Compound; Case; Theory; Remark; Energy relative to 0.667 rutile TiO2 + 0.333 rutile GeO2 [meV per formula unit]
rutile-based superlattice of TiO₂ and GeO₂ layered parallel to the (110) plane; alternating 2 and 1 cation planes, zero stress; PBEsol; not checked against measurements; 19.0